compound; case; method; remark; κ_Eck at 100 °C for the highest-lying TS; κ_Eck at 200 °C for the highest-lying TS; κ_Eck at 300 °C for the highest-lying TS; κ_Eck at 400 °C for the highest-lying TS
homogeneous gas reaction in which RuCl2(CO)2 oxidatively adds HI to afford RuHCl2I(CO)2; -; ωB97M-V//ωB97X-D3(BJ); -; 1.4; 1.3; 1.2; 1.1
gas-phase reaction SiCl(CH3)2(OCH3) + CH3OH → SiCl(CH3)(OCH3)2 + CH4; -; ωB97M-V//ωB97X-D3(BJ); -; 2.8; 1.8; 1.5; 1.3
gas-phase oxidative addition Pt(CH3)2(cod) + N2H4 -> Pt(CH3)2(NH2)2(cod) (cod = 1,5-cyclooctadiene); cod: 1,5-cyclooctadiene; ωB97M-V//ωB97X-D3(BJ); spin-contaminated; 1.7; 1.4; 1.2; 1.2
gas-phase protolysis Ru(CH3)Cp(CO)2 + HI → Ru(CH3)I(CO)2 + CpH; -; ωB97M-V//ωB97X-D3(BJ); -; 1.1; 1.1; 1; 1
the gas-phase abstraction Co(Me-amd)2 + CH3 → Co(CH3NC(CH3)NCH2)(Me-amd) + CH4; Me-amd: N,N'-dimethylacetamidinate; ωB97M-V//ωB97X-D3(BJ); -; 6.1; 2.8; 1.9; 1.6
the gas-phase protolysis PtCl2(CO)2 + CH3C(O)OH → Pt(CH3C(O)O)Cl(CO)2 + HCl; -; ωB97M-V//ωB97X-D3(BJ); -; 1; 1; 1; 1
gas-phase reaction SiHCl(CH3)2 + H2 → SiH2ClCH3 + CH4; -; ωB97M-V//ωB97X-D3(BJ); -; 3.7; 2.1; 1.6; 1.4
gas-phase ligand exchange Ni(acac)2 + SiH(CH3)3 → NiH(acac) + Si(CH3)3(OC(CH3)(CHC(CH3)(O))); acac: acetylacetonate; ωB97M-V//ωB97X-D3(BJ); -; 1; 1; 1; 1